Crystal  Space group  Functional  Remark  Formation energy per atom [eV atom⁻¹]
Cs2LiAg3F6  C2  DFT-r2SCAN  -  -2.04
Nb2Zn  I4/mmm  WC  -  0.03
InGaSb2  P-4m2  DFT-PBEsol  -  -0.08
RuPdNi2  P4/mmm  RPA@PBEsol  doubtful: it includes the strain energy of another functional's geometry  0.21